Lu₇MgAl₇SiO₂₄ (P1) was studied in r²SCAN, where its volume equals 9.7 Å³/atom.

Within r²SCAN, La₄Si₄O₁₃ (P1̄) is found to have a shear modulus of 45 GPa and a Young's modulus of 116 GPa.